We ran r2SCAN+rVV10 on the reaction Y* + 3 F* + 3 Hacac(g) → Y(acac)3(g) + 3 HF(g) at the added Y atom (originally bonded to 6 F) on YF3(010) + 1 YF3 unit (1.66 nm² cell) (remark: this method missed its lab check on which materials etch) and found that its overall reaction energy per atom removed is 2.11 eV.
When the reaction Rh(EtCp)(cod)* → Rh(cyclo[C(CHCH3)CHCHCHCH])(cod)* + H* on Rh(111) precovered with 5.7 NH per nm² (1.57 nm² cell, cod: 1,5-cyclooctadiene) is calculated with optB88-vdW//rev-vdW-DF2 (remark: the same calculation in rev-vdW-DF2 missed its lab check on clean surfaces' barriers), the reaction barrier measured from the adsorbed reactant is 1.47 eV.
When dissociation of adsorbed HCOOH into adsorbed HCO and OH on Ir(111) with 1.9 ethylcyclopentadienyl (EtCp) per nm² already adsorbed (1.61 nm² cell) is calculated with r2SCAN+rVV10//rev-vdW-DF2 (remark: the same calculation in rev-vdW-DF2 missed its lab check on clean surfaces' barriers), the reaction barrier measured from the adsorbed reactant is 0.11 eV and the reverse barrier referenced to the products adsorbed separately is 0.29 eV.
We ran r2SCAN+rVV10 on polar o-Hf0.5Zr0.5O2 co-doped on the cation sublattice with Ba (6.25%) and Nb (12.5%) (stress-free, one quasi-random Hf13Zr13Nb4Ba2O64 cell) (remark: not checked against measurements) and found that its mean optical dielectric constant is 5.10.
When the band of the bend of OH bonded to three Y (the lower in wavenumber of 2 such; one mode per cell) at the reacting site after the step O-H* + MoO2Cl2 → O-MoO2Cl* + HCl on hydroxylated (111) surface of bixbyite Y2O3 with a bridging OH density of 3.1 nm⁻² (1.9 nm² cell) is calculated with PBEsol (remark: not checked against measurements; the product may have lower forms), the per-cell infrared absorption intensity for light polarized normal to the surface is 0.2 km/mol.
We ran DD-r2SCAN on S on O's site next to Si on Hf's site in monoclinic HfO2 in P21/c (in its lowest form at each charge) (remark: not checked against measurements) and found that its minimum principal component of the elastic dipole tensor for q = 0 (positive = expansive) is 4.1 eV, its median of the three elastic dipole tensor eigenvalues for the defect with charge 0 (positive when the crystal tends to expand) is 8.2 eV and its maximum eigenvalue of the elastic dipole tensor Pij for q = 0 (positive = expansive) is 19.7 eV.
We ran rev-vdW-DF2 on Hf(HCl)(NH2)Cl adsorbed on HfN(100) exposing both Hf and N atoms (remark: some starts fell apart, so it may be short-lived) and found that its total net Bader charge summed over the adsorbate atoms is -0.28 e, its work-function difference between the surface with and without the adsorbate, one adsorbate per 1.03 nm² is -0.21 eV and its highest harmonic wavenumber of the adsorbate is 3387 cm-1.
We ran HSE06 on a nitrogen–copper defect pair (N(O)–Cu(i)) in α-Al2O3 (charge +1, spin 1/2, about C1 symmetry, nucleus: Al with 5 O at 1.87 to 1.98 Å and 1 N at 1.99 Å, 3.6 Å from the atom with the most spin) (remark: the isotropic part lacks core polarization) and found that its ²⁷Al Fermi contact coupling A_iso is 16.7 MHz and its ²⁷Al anisotropic hyperfine constant b (A∥ = a + 2b) is 2.03 MHz.
We ran rev-vdW-DF2 on an ordered monolayer of the carboxylic acid C9H18O2 (R-COOH → RCOO* + ½ H2, R = octyl) on bare tetragonal W2N(001), of the β-Mo2N type (3.64 molecules per nm², 2 per cell) (remark: not checked against measurements) and found that its work function of the bare surface is 4.23 eV.
We ran HSE06 on r2SCAN+rVV10 geometries on polar orthorhombic (Pca21) Hf0.5Zr0.5O2 with Ti on 12.5% of the cation sites ((111) film at 0% biaxial strain, one quasi-random Hf14Zr14Ti4O64 cell, uniform polarization reversal through the tetragonal structure) (remark: the tetragonal structure is distorted) and found that its computed band-gap energy (at the transition state) is 4.7 eV.
We ran binary-encounter-Bethe (BEB) theory on G0W0 levels//ωB97X-D3(BJ) on gaseous AsCl2Br (name: bromodichloroarsine) (remark: not checked against measurements) and found that its ⟨σ_ion v⟩ for Maxwellian electrons at kT_e = 2 eV is 3.5e-16 m³/s, its ⟨σ_ion v⟩ for Maxwellian electrons at kT_e = 3 eV is 3.2e-15 m³/s, its ⟨σ_ion v⟩ for Maxwellian electrons at kT_e = 5 eV is 2.2e-14 m³/s and its ⟨σ_ion v⟩ for Maxwellian electrons at kT_e = 10 eV is 1.1e-13 m³/s.
We ran r2SCAN on Mg/Hf co-substituted wurtzite GaN with cation-site fractions of 8.33% Mg and 8.33% Hf ((0001) film at +2% biaxial strain, one quasi-random Ga40Mg4Hf4N48 cell, uniform polarization reversal through the layered hexagonal structure) (remark: the same calculation in r2SCAN+rVV10 missed its lab check; real films switch at far lower fields) and found that its intrinsic switching field from the maximum slope of the energy path, forward is 28.6 MV/cm and its intrinsic coercive field for backward switching, from the steepest slope of the energy path is 28.2 MV/cm.
We ran HSE06 on a titanium–fluorine defect pair (Ti(Si)–F(i)) in 4H-SiC (4H polytype, charge 0, spin 1/2, on the quasi-cubic site of Si, about Cs symmetry, nucleus: C with 4 Si at 1.86 to 1.89 Å, 3.86 Å from the atom with the most spin, mean of 2 alike) (remark: this charge is never the stable one) and found that its smallest-magnitude principal value of the ¹³C hyperfine tensor is 12.6 MHz, its principal ¹³C hyperfine coupling constant of intermediate magnitude is 12.8 MHz, its largest-magnitude principal value of the ¹³C hyperfine tensor is 15.1 MHz and its part of the ¹³C hyperfine constant a_iso due to core-electron spin polarization is -0.37 MHz.
When an O atom (in C4H12NOSi; bonded to H and Si; accepting an H bond from O, donating an H bond to O) of the adsorbed product of the step O-SiH2(NHtBu)* + OH → O-SiH(NHtBu)(OH)* + H (earlier: SiH2(NHtBu)2 binds at O-H and loses NHtBu as tBuNH2) on α-cristobalite SiO2(101) slab with single (Q3) silanols at a coverage of 4.9 nm⁻² (coverage 0.61 per nm²) is calculated with r2SCAN ΔSCF on r2SCAN+rVV10 geometries (remark: its lab check passed, but had no case like this; the product may have lower forms), the EB(O 1s) (adsorbate-free surface E_vac = 0, calibrated to one experimental line) is 538.02 eV, the O 1s binding energy shift relative to the substrate peak is 0.05 eV, the O 1s CLS in the initial-state approximation, relative to the substrate peak is -0.21 eV and the final-state (screening) contribution to the O 1s binding energy shift from the substrate line is 0.26 eV.
We ran r2SCAN+rVV10//rev-vdW-DF2 on the decomposition of adsorbed SiH2Cl2 to adsorbed SiH2Cl and adsorbed Cl on silicon-terminated tetragonal WSi2(112) with 14.5 extra silicon atoms preadsorbed per square nanometer (1.24 nm² cell) (remark: not checked against measurements; the surface itself rearranges; the layer rearranges into a lower form than its reference; an adsorbed state may be short-lived; the search may have missed a lower arrangement of the layer) and found that its reaction energy with each species adsorbed separately is -1.31 eV.
When TaC in Fm-3m (in shear on (111) along [11-2], other stresses relaxed) is calculated with r2SCAN, the Cauchy shear stress τ under 1.4% shear deformation is 3.77 GPa, the Cauchy shear stress τ under 3.5% shear deformation is 9.32 GPa, the Cauchy shear stress τ under 7% shear deformation is 17.7 GPa and the Cauchy shear stress τ under 10.5% shear deformation is 25.8 GPa.